a (001) superlattice of perovskite BaTiO3 and CaTiO3, 1 and 1 cation planes in turn, stress-free, space group Pmm2, pseudocubic axes a ≤ b by PBEsol on r²SCAN+rVV10 geometries (remark: not checked against measurements) -> average BEC of Ti along a 6.83 e, avg. Ti Born effective charge (BEC, bb component) 5.45 e, avg. Ti Born effective charge (BEC, cc component) 6.80 e, average BEC of O along a -3.15 e, avg. O Born effective charge (BEC, bb component) -2.73 e, avg. O Born effective charge (BEC, cc component) -3.14 e
4H-silicon carbide, C_Si-Mg_Si complex, 4H polytype, charge 0, spin 1, on the hexagonal site of Si and the quasi-cubic site of Si, about C1 symmetry, nucleus: C with 3 Si at 1.85 Å and 1 Mg at 2.17 Å, 3.15 Å from the atom with the most spin by r²SCAN on HSE06 geometries (remark: the ground state is unsure; in a test radical the isotropic part was over 25% off the all-electron value) -> ¹³C isotropic hyperfine parameter a_iso 30.9 MHz, dipolar part of the ¹³C hyperfine interaction, (A∥ − A_iso)/2 20.2 MHz
Zn6/Mo(110), unreacted with the surface by DFT (PBEsol) (remark: the same calculation in r2SCAN+rVV10 missed its lab check) -> energy change on going from the flat-lying to the heaped or upright form 0.95 eV
SiH2I2* dissociation to SiH2I* + I* on the (112) face of Si-terminated tetragonal WSi2 carrying 4.8 CH3 per nm², 1.24 nm² cell by r²SCAN+rVV10//rev-vdW-DF2 (remark: the same calculation in rev-vdW-DF2 missed its lab check on clean surfaces' barriers; the surface itself rearranges; the barrier may be too high, as the path starts above the reactants' lowest state; the layer rearranges into a higher form than its reference, and a lower one may exist) -> reverse activation barrier from the separately adsorbed products 1.58 eV
amorphous-state AlOF, ligand transfer F* + AlCl2(CH3) → Cl* + AlFCl(CH3), which hands Cl to a top Al atom (originally bonded to 4 F and 2 O), 1.39 nm² cell by rev-vdW-DF2//r²SCAN+rVV10 (remark: r2SCAN+rVV10 missed its lab check on barriers; a lower path may exist; a more strongly bound state lies off this path; one site of one small amorphous model; the barrier may be largely the molecule's release from another site; the starting site has a lower form) -> overall activation barrier including product desorption (maximum energy increase from any state to a subsequent one) 1.45 eV
P21/c ZrO2 with 6.25% Al on the cation sublattice, 1.56% compensating vacancies on the O sublattice and sequential dopant filling of adjacent (010) cation planes (indexed in the polar cell), stress-free, Zr30Al2O63 cell by HSE06 on r²SCAN+rVV10 geometries (remark: not checked against measurements) -> ΔE relative to the polar Pca2_1 phase -58.3 meV per formula unit
the reaction AlCpCl* → AlCl* + (Cp)* on Al/Ru-terminated RuAl(110) by harmonic transition-state theory on rev-vdW-DF2 (remark: this method missed its lab check on barriers; an adsorbate's ring lies on the surface, and has nearly left its metal) -> log10 k_fwd (s⁻¹) at 200 °C 11.6, log10 k_fwd (s⁻¹) at 300 °C 11.9, log10 k_fwd (s⁻¹) at 400 °C 12.1
reaction Rh(cod)(Cp)* → Rh(cod)* + (Cp)* on Rh(100), cod: 1,5-cyclooctadiene by harmonic transition-state theory on r²SCAN+rVV10//rev-vdW-DF2 (remark: the same calculation in rev-vdW-DF2 missed its lab check on barriers; the path may rise further; only an estimate, as no saddle converged) -> log10 k_fwd (s⁻¹) at 200 °C 4.8, log10 k_fwd (s⁻¹) at 300 °C 6.1, log10 k_fwd (s⁻¹) at 400 °C 7.0, log10 of the backward rate constant in site⁻¹ s⁻¹ at 300 °C and unit coverages -17.7, log10 of the reactive sticking probability at 300 °C 0.0
AlH2(N(CH3)2) adsorbed on Al-terminated NiAl(100) by r²SCAN+rVV10//rev-vdW-DF2 (remark: the same calculation in rev-vdW-DF2 missed its lab check) -> E_ads (negative if bound) -3.47 eV, formation energy relative to Al(s), CH4(g), NH3(g) and H2(g) -0.72 eV
rutile titania (P42/mnm), Ga_Ti-V_O complex, charge +2, spin 1/2, about C1 symmetry by r²SCAN on HSE06 geometries -> integrated spin density summed over all Ga sites -0.01 electrons, integrated spin density summed over all O sites 1.07 electrons, integrated spin density summed over all Ti sites -0.06 electrons
α-cristobalite SiO2(101) with 4.9 single silanols per nm², reaction O-Ta(NMe2)4* + N2H4 → O-Ta(NMe2)3(NHNH2)* + HNMe2 (co-reactant's ligand exchange; following O-H* + Ta(NMe2)5 → O-Ta(NMe2)4* + HNMe2; the grafted Ta is bonded to one O of the surface), 1.63 nm² cell by rev-vdW-DF2//r²SCAN+rVV10 (remark: r2SCAN+rVV10 missed its lab check on barriers; a barrierless path may exist; a higher saddle may lie on the way; the saddle covers only a later part of the step) -> forward energy barrier from the beginning of the minimum-energy path 0.01 eV, energy of the activated complex with the isolated reactants taken as zero -1.14 eV, overall Ea (max. rise from any state to a later state, incl. desorption) 0.99 eV
In-Zn-O in the amorphous phase (In:Zn at. ratio 1:5), Zn atom (bonded to 4 O; 2.77 Å from the defect) at an O vacancy holding two H (charge +2; as one H on metal and a hydroxyl; the missing O was bonded to 4 Zn; nearest metals Zn at 1.9 Å, Zn at 2.0 Å, Zn at 2.2 Å, Zn at 2.4 Å and Zn at 2.7 Å) by DFT (r2SCAN) (remark: not checked against measurements; a learned potential made the glass; without the cell's charged background, about 0.2 eV higher per unit of positive charge; with the core hole its sign may differ) -> Zn 1s binding energy shift in the initial-state approximation, relative to the Zn mean in the pristine film 0.05 eV, change in the atom's initial-state Zn 1s binding energy on introducing the defect 0.00 eV
gaseous HfH(iPr)3, name: hydridotriisopropylhafnium by binary-encounter-Bethe (BEB) theory on G0W0 levels//ωB97X-D3(BJ) (remark: not checked against measurements) -> total electron impact ionisation cross-section at 10 eV 0.777 Å², total electron impact ionisation cross-section at 12 eV 2.24 Å², total electron impact ionisation cross-section at 15 eV 6.02 Å², total electron impact ionisation cross-section at 20 eV 13.9 Å², total electron impact ionisation cross-section at 30 eV 24.5 Å², total electron impact ionisation cross-section at 50 eV 32.5 Å²
Mg/Si co-substituted AlN in the layered hexagonal phase, kept flat, with cation-site fractions of 16.7% and 16.7%, respectively, clamped to the wurtzite phase's (0001) plane at -3% biaxial strain, one quasi-random Al32Mg8Si8N48 cell by DFT (PBEsol) (remark: the same calculation in HSE06 missed its lab check) -> calculated VBM–CBM gap (counting any defect levels) 2.8 eV
Cl at an interstitial site in amorphous In-Ga-Zn oxide (In:Ga:Zn = 3:2:1 at. ratio), Fermi level at the conduction band minimum, against ½Cl2 by HISS (remark: a learned potential made the glass; not checked against measurements) -> SD of E_form over sites (charge state -1) 0.45 eV
gas-phase dissociative electron attachment e⁻ + SiCl(NMe2)2 → SiCl(NMe2) + NMe2⁻ by CCSD(T)//ωB97X-D3(BJ) (remark: not checked against measurements) -> thermodynamic threshold (T = 0 K) 1.43 eV
ordered Hf0.5Zr0.5O2 (Pc), La_Hf-Si_Hf complex, polar orthorhombic phase, Hf and Zr in alternate (001) planes, charge 0, spin 1/2, about C1 symmetry, nucleus: Hf with 7 O at 2.07 to 2.20 Å, 2.14 Å from the atom with the most spin by PBEsol on HSE06 geometries (remark: a lower, rearranged state exists) -> integrated spin magnetization in the atom's Voronoi volume -0.007 electrons
dimerized Si(100) (2×1) with a single H chemisorbed on every dimer atom, one impact of a neutral 25 eV Kr atom, incident along the normal, aimed at a point 0.1 Å from the highest Si atom, on a line that passes 0.58 Å from H 1.4 Å above the top and 0.10 Å from Si at the top, slab at 0 K, depths below the host's highest atom, negative above it by r²SCAN molecular dynamics (remark: one trajectory, not a mean) -> instantaneous depth of the bombarding particle 48.9 fs into the trajectory -1.16 Å, instantaneous depth of the bombarding particle 66.6 fs into the trajectory -0.54 Å, instantaneous depth of the bombarding particle 148 fs into the trajectory 1.27 Å, instantaneous depth of the bombarding particle 268.8 fs into the trajectory 1.01 Å, instantaneous depth of the bombarding particle 322.9 fs into the trajectory -0.21 Å, instantaneous depth of the bombarding particle 395.4 fs into the trajectory -2.00 Å
amorphous In-Ga-Zn-O (In:Ga:Zn = 2:3:1), Ga atom (bonded to 4 O; 2.40 Å from the defect) at an O vacancy (charge +2; the missing O was bonded to 1 In and 2 Ga; nearest metals Ga at 2.3 Å, Ga at 2.4 Å, In at 2.6 Å, Zn at 2.8 Å and Ga at 3.1 Å) by HSE06 on r²SCAN geometries (remark: such values missed their lab check; a learned potential made the glass; includes a lasting rearrangement of the glass) -> ⁷¹Ga NMR quadrupolar coupling parameter C_Q 17.2 MHz
a single Ta adatom on Zr(0001) by transition-state theory on RPBE with PBEsol's prefactor (remark: the same calculation in r2SCAN+rVV10 missed its lab check on barriers; the program warned about an electronic state; the slab's magnetism may be an artefact) -> per-path rate constant for hopping in the lowest-barrier direction at 25 °C 8.7e+09 s⁻¹, per-path rate constant for hopping in the lowest-barrier direction at 100 °C 2.4e+10 s⁻¹
H diffusing outward at the Si/Ti-terminated (131) surface of TiSi2 in the C54 structure, axes a < b < c, the most weakly bound atom of an adsorbed layer of 9.5 H atoms/nm² (7 per cell), with the others left on the surface, from its most stable site 2.15 to 4.3 Å deep to that up to 2.15 Å deep, no tunneling by BEEF-vdW + harmonic transition-state theory on rescaled rev-vdW-DF2 geometries and vibrations (remark: not checked against measurements) -> lg(k/s⁻¹) at 200 °C 8.0, lg(k/s⁻¹) at 300 °C 8.9, lg(k/s⁻¹) at 400 °C 9.5
corundum (aluminium oxide), Ca_Al-Mg_Al complex, charge -1, spin 1/2, about C1 symmetry, nucleus: Mg with 6 O at 1.91 to 2.21 Å, part of the defect, 1.99 Å from the atom with the most spin by hybrid DFT (HSE06) (remark: the isotropic part lacks core polarization) -> ²⁵Mg Fermi contact term a_iso 3.58 MHz, ²⁵Mg axial hyperfine parameter b (A∥ = a + 2b) 0.15 MHz
first transition state in the aqueous cleavage of the Si-C bond of Si(OH)3-CH3 (a cluster model of a low-k organosilicate) by F⁻, 4 further explicit waters, etchant at 1 mol/L, associative path; at this point: Si-F forms by ωB97M-V/SMD//B3LYP-D4 -> Wiberg bond index of the Si–C bond to the leaving group 0.79, IAO charge on the central Si atom 1.82 e, IAO charge on the leaving C -0.93 e, bond order (Wiberg) of the nascent Si–F bond 0.19
cubic BAs (F-43m), interstitial Si, neutral by r²SCAN + T-matrix and Boltzmann transport (remark: this method missed its lab check; its structure depends on the supercell's size) -> number density of defects degrading the 300 K lattice thermal conductivity by 10% 3.4e+17 per cm³, number density of defects degrading the 300 K lattice thermal conductivity by 50% 3.4e+18 per cm³